Within rev-vdW-DF2, monoclinic PbCdSe₂ [C2/m] is found to have a theoretical energy gap of 0.3 eV.